[SCAN] TaNbW₂ (Fm3̄m) (remark: doubtful: it includes the strain energy of another functional's geometry): E_f = -0.08 eV/atom
[DFT-HSE06] MgGa₂GeO₆ (R3) (remark: doubtful: it includes the strain energy of another functional's geometry): E_f = -2.10 eV/atom